First-principles data

We ran hybrid DFT (HSE06) on Y2CoCu in P4/mmm (remark: not the ground state; doubtful) and found that its Hill-averaged shear modulus GH is 38.66 GPa, its Hill-averaged Young's modulus is 96.22 GPa, its c11 is 114.9 GPa, its c12 is 36.03 GPa, its c13 is 36.42 GPa and its c33 is 117.3 GPa.

We ran MACE-MPA-0 (machine-learned potential) on Hg2Zn6S7Se in P3m1 and found that its Hill-averaged shear modulus GH is 24.28 GPa, its Hill-averaged Young's modulus is 64.25 GPa, its c11 is 92.16 GPa, its c12 is 46.18 GPa, its c13 is 37.42 GPa and its c33 is 120.5 GPa.